Calculations on Ge on the N site (site 3 of 4) in In3N2P [No. 1] (1/8 substitution) with r²SCAN+D3(BJ)-ATM (remark: doubtful) yield a net spin moment of the cell of 0.219 μB and a largest spin moment on one atom of 0.094 μB.